r2SCAN+U gives Na3UF8 (space group I4/mmm) a V/N of 13 Å³/atom.